DFT results

rev-vdW-DF2 on r2SCAN+rVV10 geometries run on amorphous Si2N2O, reaction Si-N + NH3 → Si-NH2 + H-N of one molecule with one Si-N bond, at one 1.75 Å bond picked as typical, with the attacked Si bonded to 4 N, and the leaving N to 3 Si at angles of 90° and 151° to the bond (remark: not checked against measurements; a learned potential made the glass; other bonds change too) finished: energy of the pre-reaction complex relative to the gas-phase molecule and the bare glass = 0.58 eV